DFT results

When F-43m ScPdSb(100) on P21/c TaON(11-1) is calculated with r²SCAN+rVV10 with HSE06 band edges, the valence offset (film less substrate) is 3.09 eV and the conduction offset (film less substrate) is 0.412 eV.
We ran r²SCAN+rVV10 with HSE06 band edges on Fm-3m SrO(100) on P42/nmc Zn3P2(001) and found that its valence offset (film less substrate) is -3.23 eV and its conduction offset (film less substrate) is 0.375 eV.